Computed values

| Formula | System | Method | Remark | log10 of the reactive uptake coefficient at 300 °C, excluding site blocking by the layer |
|---|---|---|---|---|
| reaction EtCpH* → (EtCp)* + H* on Ni/Si-terminated NiSi(111) precovered with 1.9 (EtCp) per nm² | 1.54 nm² cell, EtCpH: 1-ethylcyclopentadiene | harmonic transition-state theory on RPBE//rev-vdW-DF2 | any barrier to entering the layer is left out | -9.9 |